Calculated properties

an As dangling bond (backed by one As, one Ga and one In) with added Cl near the interface of Al2O3 on As-terminated In0.5Ga0.5As(001), 1.3 Å into the In0.5Ga0.5As from interface 2, the lower As-terminated (001) face of In0.5Ga0.5As against Al2O3 / HSE06 hybrid DFT (remark: one site in one model; the passivant doesn't stay bonded at the defect; the defect moves or rebonds away from this site; this method missed its lab check) / A_iso(75As) of the atom with the highest spin population, q = -1 78.7 MHz